Simulation summary

When La2YFeBi in P4/mmm is calculated with r2SCAN+rVV10, the density of states at the Fermi level is 0.68 per eV per atom.
When the Ca-Mg-Ga compound Ca4Mg3Ga in P4/mmm, no. 123 is calculated with r²SCAN, the density of states at the Fermi level is 0.64 per eV per atom.
When the V-Ru-Rh compound VRuRh in P3m1, no. 156 is calculated with r²SCAN, the density of states at the Fermi level is 0.58 per eV per atom.
We ran r²SCAN on Ir2GeSb in Pmc21, no. 26 and found that its density of states at the Fermi level is 0.15 per eV per atom.